First-principles data

LiAcNpO5 (C2/c, No. 15)
functional: r2SCAN shifted to the HSE06 gap
refractive index in the long-wavelength limit: 1.98
optical dielectric constant: 3.91
real part of the complex refractive index at 589 nm: 2.02
static electronic birefringence: 0.132
Δn(589 nm): 0.135
Abbe no.: 32